* GaLa2Rh3 in R-3m: revTPSS magnetic moment 0.0 μB per atom
* half-Heusler CoSbTi: DFT-r2SCAN magnetic moment 0.0 μB per atom